First-principles data

- defect chalcopyrite ZnGa2Se4 (space group I-4), on the r2SCAN structure: HSE06 calculated band gap 2.48 eV [measured: band gap 2.2 eV (defect chalcopyrite, 298 K, approximate)]